Simulation summary

We ran SCAN+rVV10 on K-site Tl in Cl6 K2 Li1 Sc1 in I4/m (substituted fraction x = 1/10) (remark: doubtful: it includes the strain energy of another functional's geometry) and found that its energy of substitution is 2.29 eV.

We ran HSE06 hybrid DFT on Bi-site Ge (site 2 of 2) in Bi2 O5 Sr2 in P2₁/m (substituted fraction x = 1/8) and found that its energy of substitution is -0.62 eV.

When Y-site Sn in yttrium hexaboride in Pm3̄m (substituted fraction x = 1/8) is calculated with optB88-vdW (remark: doubtful: it includes the strain energy of another functional's geometry), the energy of substitution is 4.69 eV.

When Ge-site P (site 2 of 7) in Ge11 Sn1 in R3 (substituted fraction x = 1/44) is calculated with HSE06 hybrid DFT (remark: doubtful), the energy of substitution is 0.75 eV.

We ran r2SCAN meta-GGA on Lu-site La in pyrochlore lutetium stannate (substituted fraction x = 1/8) and found that its energy of substitution is 0.04 eV.

When Pd-site Co in Pd2 Y3 Zn1 in P4/mmm (substituted fraction x = 1/8) is calculated with AM05 (remark: doubtful: it includes the strain energy of another functional's geometry), the energy of substitution is 1.56 eV.

When Mg-site Pd in cubic magnesium peroxide (substituted fraction x = 1/16) is calculated with AM05 (remark: doubtful: it includes the strain energy of another functional's geometry), the energy of substitution is 5.89 eV.

When Zr-site Sc in Ge3 Hf3 Zr2 in P6₃/mcm (substituted fraction x = 1/8) is calculated with r²SCAN+SOC (remark: doubtful: it includes the strain energy of another functional's geometry), the energy of substitution is -0.04 eV.

We ran MACE-MPA-0 (machine-learned potential) on P-site Se (site 2 of 4) in Ga1 In4 P4 Sb1 in Cm (substituted fraction x = 1/12) and found that its energy of substitution is -0.27 eV.

We ran PET-OMat-S (machine-learned potential) on Se-site Sb in Mo2 S1 Se1 Te2 in P1 (substituted fraction x = 1/6) (remark: doubtful: it includes the strain energy of another functional's geometry) and found that its energy of substitution is 1.52 eV.

When Cs-site Ba in Br2 Cl4 Cs2 V1 in I4/mmm (substituted fraction x = 1/8) is calculated with r²SCAN+D3(BJ) (remark: doubtful: the reference from which the result counts may be unsound), the energy of substitution is -3.64 eV.

When Ge-site Sb in ordered Ge₀.₁₂₅Si₀.₈₇₅ in C2/m (substituted fraction x = 1/6) is calculated with HSE06 hybrid DFT (remark: doubtful: the cell isn't fully relaxed), the energy of substitution is 1.27 eV.

When Bi-site As in Bi1 Ga1 Hf2 Ni2 in Fdd2 (substituted fraction x = 1/4) is calculated with r2SCAN meta-GGA, the energy of substitution is -1.36 eV.

We ran SevenNet-0 (machine-learned potential) on S-site Sb in chalcopyrite copper aluminum disulfide in I4̄2d (substituted fraction x = 1/16) and found that its energy of substitution is 2.71 eV.

We ran SCAN+rVV10 on Ge-site Al (next to 1 Ge and 3 P) in As1 Ge3 P2 in C2/m (substituted fraction x = 1/18) (remark: doubtful: it includes the strain energy of another functional's geometry) and found that its energy of substitution is -0.45 eV.

We ran r2SCAN meta-GGA on Fe-site Au in Heusler MnFe₂Si (substituted fraction x = 1/16) (remark: doubtful: it includes the strain energy of another functional's geometry) and found that its energy of substitution is 1.22 eV.

We ran HSE06 hybrid DFT on Pt-site Ir in Al3 Pt1 Y4 in Pmm2 (substituted fraction x = 1/4) and found that its energy of substitution is 0.84 eV.

We ran DFT (PBEsol) on Hf-site Zr (6-fold site) in Ti2Ni-type Hf₂Rh (substituted fraction x = 1/16) and found that its energy of substitution is 0.09 eV.

We ran DFT (PBEsol) on Ga-site Si in Al3 Ga2 Sn1 Sr5 in P6̄m2 (substituted fraction x = 1/6) and found that its energy of substitution is -0.07 eV.

When Te-site Pb (site 4 of 5) in In7 Te10 in R32 (substituted fraction x = 1/20) is calculated with r²SCAN+SOC (remark: doubtful: it includes the strain energy of another functional's geometry), the energy of substitution is 1.52 eV.

When In-site Pb in a sheet of Ga1 In1 Se1 Te1 (substituted fraction x = 1/9) is calculated with HSE06 hybrid DFT (remark: doubtful: it includes the strain energy of another functional's geometry), the energy of substitution is 1.24 eV.

We ran r²SCAN+D3(BJ) on In-site Cd (site 2 of 6) in In6 S1 Se5 in P3m1 (substituted fraction x = 1/18) and found that its energy of substitution is 1.05 eV.

We ran r2SCAN meta-GGA on Rb-site K (next to 2 Br and 4 Cl) in ordered RbCl₀.₇₅Br₀.₂₅ in I4/mmm (substituted fraction x = 1/16) and found that its energy of substitution is 0.02 eV.

We ran DFT-LDA on Cd substituting for Mg in Mg2C in Fm-3m (1 in 32) (remark: doubtful: it includes the strain energy of another functional's geometry) and found that its energy of substitution is 1.20 eV.

We ran BLYP on vanadium-site Mo in Cu3 S4 V1 in I4̄2m (substituted fraction x = 1/4) (remark: doubtful: it includes the strain energy of another functional's geometry) and found that its energy of substitution is 1.14 eV.

We ran HSE06 hybrid DFT on In-site Sc in In1 S6 Ti3 in R3̄ (substituted fraction x = 1/4) and found that its energy of substitution is -1.88 eV.

When K-site Ba (site 1 of 2) in Bi1 I6 K2 Rb1 in R3 (substituted fraction x = 1/8) is calculated with r2SCAN meta-GGA, the energy of substitution is -0.51 eV.

When Zn substituting for Cu (5-fold site) in LaCu2SnSb in Cmme (1 in 12) is calculated with DFT (PBEsol), the energy of substitution is 0.52 eV.

We ran SevenNet-l3i5+D3(BJ) (machine-learned potential) on Sc-site Hf (site 3 of 3) in Al1 N6 Sc5 in P3̄m1 (substituted fraction x = 1/20) and found that its energy of substitution is -0.41 eV.

We ran DFT (PBEsol) on Ga substituting for Pb in CaPb4S5 in I4/m (1 in 12) and found that its energy of substitution is 0.90 eV.

We ran PET-OMAD-S (machine-learned potential) on Ge-site As (site 1 of 3) in ordered Si₀.₅Ge₀.₅ in P3m1 (substituted fraction x = 1/12) and found that its energy of substitution is 0.40 eV.

When Zn-site In (site 1 of 3) in Au3 Ga1 La2 Zn4 in P4̄m2 (substituted fraction x = 1/16) is calculated with vdW-DF2 (remark: doubtful: it includes the strain energy of another functional's geometry), the energy of substitution is 0.21 eV.